Simulation summary

crystal & symmetry & case & theory & remark & result \\
\hline
reaction Al(CH3CH(CH2)CH3)2Cl* → Al(CH3CH(CH2)CH3)2* + Cl* on Al/Cu-terminated θ-CuAl2(101) & - & - & rev-vdW-DF2 & this method missed its lab check & forward barrier Ea,fwd, referenced to the adsorbed reactant 0.06 eV; apparent activation energy relative to the gas-phase reactant -1.48 eV \\
MoO2Br2 on B/Mo(321) at an B precoverage of 16.2 atoms/nm² & - & supercell area of 1.11 nm² & rev-vdW-DF2 & it may split as it lands; the search may have missed a lower arrangement of the layer & q_Bader(ads) -1.24 e; adsorption-induced work function change 0.68 eV; highest harmonic vibrational frequency of the adsorbate 785 cm⁻¹ \\
MoO2Cl2 adsorbed on hydroxylated tetragonal SrTiO3(001), SrO-terminated, with 3.3 OH bridging two Sr and 3.3 lattice OH per nm² & - & coverage 0.83 per nm², reacted: split into MoO2Cl (on O and Sr) and Cl (on Sr), 1 Mo-Cl bond opened & r2SCAN+rVV10 & not checked against measurements; the real surface's reconstruction is left out; the surface is metastable, as it has a lower form; other products may be lower & reactive adsorption energy from the gas (negative if exothermic) -3.52 eV \\
activated complex in the gas-phase protolytic reaction WBr5 + HN(CH3)2 → W(N(CH3)2)Br4 + HBr & - & on the doublet potential energy surface & ωB97X-D3(BJ) & - & absolute value of the imaginary frequency 742 cm⁻¹; q_Hirshfeld (first reactant fragment) -0.13 e; summed atomic spin populations Σρ_spin of the reactant 1 fragment 1.01 \\
the reaction SiH3N(CH3)2* → N(CH3)2* + SiH3* on Si-terminated tetragonal WSi2(112) precovered with 4.0 N(CH3)2 per nm² & - & 1.24 nm² cell & RPBE//rev-vdW-DF2 & only an estimate, as no saddle converged; it binds differently on the clean surface & transition-state destabilization relative to the clean surface, both energies referenced to the gas (positive = less stable) 3.11 eV \\
amorphous Ga-Zn-O with Ga:Zn = 2:1 & - & 11 O atoms (those within 4 Å of the defect) at interstitial H (charge -1; as H on metal; nearest metals Zn at 1.7 Å, Zn at 1.7 Å, Ga at 2.5 Å, Ga at 3.1 Å and Ga at 3.3 Å) & r2SCAN meta-GGA & not checked against measurements; a learned potential made the glass; usually not the lowest form at this charge; includes a lasting rearrangement of the glass; without the cell's charged background, about 0.2 eV higher per unit of positive charge & mean O 1s ΔBE (initial state, same atoms, defective minus defect-free) -0.05 eV \\
α-Al2O3 & R-3c, #167 & N(O) defect, overall spin moment 0 μB when the defect charge is +1, 1 μB when it is 0 & HSE06 + one-dimensional multiphonon theory & the spin is unsure; a lower electronic state was found; one vibration describes it poorly; such values missed their lab check badly, and real capture can be far faster & hole trapping cross-section at 300 K, direct multiphonon mechanism, trap charge 0 before capture 5.8e-16 cm²; hole trapping cross-section at 150 K, direct multiphonon mechanism, trap charge 0 before capture 3.7e-16 cm²; hole trapping cross-section at 450 K, direct multiphonon mechanism, trap charge 0 before capture 1e-15 cm²; direct multiphonon hole capture coefficient at 300 K for the defect in charge state 0 4.6e-09 cm³/s; apparent activation energy Eσ for hole capture at charge 0, from the cross-section near 300 K 0.03 eV \\
bare TiN(100) slab & - & one impact of a neutral 50 eV Ar atom, incident at 55° from the normal, on a line that passes 1.00 Å from N at the top and 0.68 Å from Ti 0.2 Å below the top, slab at 0 K, depths below the host's highest atom, negative above it & r2SCAN molecular dynamics & one trajectory, not a mean & E_kin of the projectile at 0.8 fs 50.02 eV; E_kin of the projectile at 5 fs 50.02 eV; E_kin of the projectile at 9.2 fs 49.99 eV; E_kin of the projectile at 13.4 fs 49.93 eV; E_kin of the projectile at 17.6 fs 49.78 eV; E_kin of the projectile at 21.8 fs 49.12 eV \\